Computed values

I1 S1 Sc1 [Pmmn, orthorhombic], geometry: r2SCAN-rVV10
functional: QSGW with the vertex
calculated smallest direct gap: 3.33 eV